Calculated properties

CsNpTiS4 (P-1) was studied in r2SCAN+rVV10, where its NN Ti–S separation equals 2.24 Å, its NN Np–S separation equals 2.84 Å and its NN Cs–S separation equals 3.39 Å.
TiTa4Nb3 (Pmmm) was studied in DFT (r2SCAN), where its NN Ta–Nb separation equals 2.82 Å and its NN Ti–Ta separation equals 2.86 Å.
Within r2SCAN+rVV10, C14H26CdN2O12 (P-1) is found to have a NN H–O separation of 0.98 Å, a NN H–C separation of 1.08 Å, a NN C–O separation of 1.26 Å, a closest C–C contact distance of 1.33 Å, a NN N–C separation of 1.34 Å and a NN Cd–O separation of 2.28 Å.
Within DFT (r2SCAN), Ag6SnSb (Pmm2) is found to have a closest Ag–Ag contact distance of 2.93 Å, a NN Ag–Sn separation of 2.97 Å and a NN Ag–Sb separation of 2.99 Å.
Within DFT (r2SCAN), TiNbPd2 (Pmmm) is found to have a closest Pd–Pd contact distance of 2.76 Å and a NN Ti–Nb separation of 2.80 Å.
Within r2SCAN+rVV10, C8H8ClNO6 (P-1) is found to have a NN H–O separation of 0.99 Å, a NN H–N separation of 1.02 Å, a NN C–H separation of 1.08 Å, a NN C–O separation of 1.22 Å, a closest C–C contact distance of 1.34 Å and a NN O–Cl separation of 1.44 Å.
Within r2SCAN+rVV10, Y2RhBi (P21/m) is found to have a NN Y–Rh separation of 2.84 Å and a NN Rh–Bi separation of 2.96 Å.
Within DFT (r2SCAN), Ca2Ir3CuSi4 (P-4m2) is found to have a NN Cu–Si separation of 2.41 Å, a NN Ir–Si separation of 2.41 Å and a NN Ca–Ir separation of 3.13 Å.